First-principles data

Formula & Symmetry & Theory & Result \\
\hline
CaZn$_5$ & P6/mmm & DFT (r2SCAN) & minimum over directions of the r2SCAN phonon-limited resistivity ρ at 300 K 9.44 μΩ cm; r2SCAN electrical resistivity anisotropy ratio (max/min) 1.52; ρ$_{ph}$(77 K) from Ziman's formula with r2SCAN 2.24 μΩ cm; temperature coefficient of resistivity (TCR) due to electron-phonon scattering at 300 K, calculated with r2SCAN 0.35 % per K; Drude relaxation time at 300 K 10.1 fs; unscreened plasma frequency ω$_p$ from the r²SCAN functional 6.30 eV \\
MgIr$_2$Al & Fm-3m & DFT (r2SCAN) & minimum over directions of the r2SCAN phonon-limited resistivity ρ at 300 K 2.11 μΩ cm; r2SCAN electrical resistivity anisotropy ratio (max/min) 1; ρ$_{ph}$(77 K) from Ziman's formula with r2SCAN 0.33 μΩ cm; temperature coefficient of resistivity (TCR) due to electron-phonon scattering at 300 K, calculated with r2SCAN 0.37 % per K; Drude relaxation time at 300 K (r2SCAN) 43.0 fs; unscreened plasma frequency ω$_p$ from the r²SCAN functional 7.34 eV \\
SrZnSi & P6$_3$/mmc & DFT (r2SCAN) & minimum over directions of the r2SCAN phonon-limited resistivity ρ at 300 K 56.45 μΩ cm \\
LaSiH & Cmcm & DFT (r2SCAN) & minimum over directions of the r2SCAN phonon-limited resistivity ρ at 300 K 24.29 μΩ cm \\
La3Ni4Ga2 & C2/m & DFT (r2SCAN) & minimum over directions of the r2SCAN phonon-limited resistivity ρ at 300 K 68.16 μΩ cm \\
B2 RhAl & Pm-3m & DFT (r2SCAN) & minimum over directions of the r2SCAN phonon-limited resistivity ρ at 300 K 4.22 μΩ cm; r2SCAN electrical resistivity anisotropy ratio (max/min) 1; ρ$_{ph}$(77 K) from Ziman's formula with r2SCAN 0.48 μΩ cm; temperature coefficient of resistivity (TCR) due to electron-phonon scattering at 300 K, calculated with r2SCAN 0.39 % per K; Drude relaxation time at 300 K 46.9 fs; unscreened plasma frequency ω$_p$ from the r²SCAN functional 4.97 eV \\
Ti$_4$In$_2$CN & P-3m1 & DFT (r2SCAN) & minimum over directions of the r2SCAN phonon-limited resistivity ρ at 300 K 20.35 μΩ cm; r2SCAN electrical resistivity anisotropy ratio (max/min) 2.5; ρ$_{ph}$(77 K) from Ziman's formula with r2SCAN 2.16 μΩ cm; temperature coefficient of resistivity (TCR) due to electron-phonon scattering at 300 K, calculated with r2SCAN 0.423 % per K; Drude relaxation time at 300 K (r2SCAN) 20.0 fs; unscreened plasma frequency ω$_p$ from the r²SCAN functional 3.10 eV \\
Ti$_2$TaB$_4$ & Pmm2 & DFT (r2SCAN) & minimum over directions of the r2SCAN phonon-limited resistivity ρ at 300 K 8.42 μΩ cm; r2SCAN electrical resistivity anisotropy ratio (max/min) 1.51; ρ$_{ph}$(77 K) from Ziman's formula with r2SCAN 0.47 μΩ cm; temperature coefficient of resistivity (TCR) due to electron-phonon scattering at 300 K, calculated with r2SCAN 0.514 % per K; Drude relaxation time at 300 K 29.3 fs; unscreened plasma frequency ω$_p$ from the r²SCAN functional 4.11 eV \\